[r²SCAN] MgCd3Te4 in Pmm2, I substituting for Te (next to 4 Cd), 12.5% I: calculated widest DOS gap near the Fermi level EF = 1.441 eV, calculated E_LUMO − E_HOMO = 0.000 eV
[GGA-PBEsol] EuAuAs in P6_3/mmc, #194: near-EF spin polarization = 97.33 %, largest on-site spin moment = 6.836 Bohr magnetons
[HSE] Y5S6 in C2/m, neutral Y vacancy (site 3 of 3), 33-atom cell: D(E) averaged from about 0.4 eV below to about 0.4 eV above EF = 0.262 states/eV per atom
[GGA-PBEsol] Ni8Au3 in C2/m: magnetic moment per atom = 0.4 Bohr magnetons per atom